* m-HfO₂, Zr-S pair (Zr_Hf–S_O), charge 0, on the O site with 3 Hf at 2.04 to 2.14 Å: r2SCAN (remark: such values missed their lab check) initial-state chemical shift of the oxygen 1s binding energy for one atom 3.3 Å from the centre of the defect, referenced to the perfect lattice -0.01 eV, O 1s binding-energy shift from the defect-free crystal in the initial-state approximation (average of 2 atoms 3.5 Å from the defect center) -0.10 eV, initial-state chemical shift of the oxygen 1s binding energy for one atom 3.7 Å from the centre of the defect, referenced to the perfect lattice 0.13 eV, initial-state chemical shift of the oxygen 1s binding energy for one atom 3.8 Å from the centre of the defect, referenced to the perfect lattice 0.14 eV, oxygen 1s initial-state core-level shift (CLS) in binding energy with respect to the pristine crystal, for the one atom with the lower value among 2 inequivalent types 3.9 Å from the center of the defect -0.19 eV, initial-state O 1s core-level binding energy shift relative to the pristine crystal for an atom 3.9 Å from the defect center (higher value of 2 inequivalent site types at that distance) 0.02 eV
* zircon-type ZrSiO₄, H-vacancy pair (Hᵢ–Vac_O), charge -1: r2SCAN (remark: such values missed their lab check) initial-state chemical shift of the oxygen 1s binding energy for one atom 3.0 Å from the centre of the defect, referenced to the perfect lattice -0.21 eV, initial-state chemical shift of the oxygen 1s binding energy for one atom 3.1 Å from the centre of the defect, referenced to the perfect lattice -0.32 eV, oxygen 1s initial-state core-level shift (CLS) in binding energy with respect to the pristine crystal, for the one atom with the lower value among 2 inequivalent types 3.3 Å from the center of the defect -0.52 eV, initial-state O 1s core-level binding energy shift relative to the pristine crystal, averaged over 2 atoms at 3.3 Å from the defect center (higher value of 2 inequivalent site types at that distance) -0.35 eV, initial-state chemical shift of the oxygen 1s binding energy for one atom 3.9 Å from the centre of the defect, referenced to the perfect lattice -0.59 eV, initial-state chemical shift of the oxygen 1s binding energy for one atom 4.1 Å from the centre of the defect, referenced to the perfect lattice -0.67 eV
* HfZrO4 [Pc], La on Zr's site next to interstitial H, polar orthorhombic phase, Hf and Zr in alternate (001) planes, charge 0: r2SCAN (remark: such values missed their lab check) initial-state chemical shift of the oxygen 1s binding energy for one atom 3.1 Å from the centre of the defect, referenced to the perfect lattice -0.02 eV, initial-state chemical shift of the oxygen 1s binding energy for one atom 3.2 Å from the centre of the defect, referenced to the perfect lattice -0.04 eV, O 1s binding-energy shift from the defect-free crystal in the initial-state approximation (average of 2 atoms 3.5 Å from the defect center) -0.18 eV, initial-state chemical shift of the oxygen 1s binding energy for one atom 3.6 Å from the centre of the defect, referenced to the perfect lattice -0.02 eV, initial-state chemical shift of the oxygen 1s binding energy for one atom 4.7 Å from the centre of the defect, referenced to the perfect lattice 0.18 eV, initial-state chemical shift of the oxygen 1s binding energy for one atom 4.9 Å from the centre of the defect, referenced to the perfect lattice 0.24 eV
* bixbyite In2O3 [Ia-3], Ge on In's site next to Zn on In's site, charge 0, on the In site with 6 O at 2.18 Å and the In site with 6 O at 2.13 to 2.23 Å: r2SCAN (remark: such values missed their lab check) O 1s binding-energy shift from the defect-free crystal in the initial-state approximation (average of 2 atoms 3.5 Å from the defect center) 0.21 eV, initial-state chemical shift of the oxygen 1s binding energy for one atom 3.6 Å from the centre of the defect, referenced to the perfect lattice -0.36 eV, initial-state chemical shift of the oxygen 1s binding energy for one atom 5.6 Å from the centre of the defect, referenced to the perfect lattice 0.16 eV